First-principles data

With WC, we obtain for bismuth incorporated on the tungsten sublattice (Bi_W) (15-fold site) in W₅Si₃ (C2/c) (1 in 20) a near-Fermi-level density of states (DOS, window half-width ≈ 0.4 eV) of 0.563 states/eV per atom.

Calculations on a neutral vanadium antisite on the tantalum site (site 1 of 3) in Ta₃V₄Sn (P4/mmm) (32-atom cell) with r2SCAN+D3(BJ)+SOC yield a near-Fermi-level density of states (DOS, window half-width ≈ 0.4 eV) of 1.066 states/eV per atom.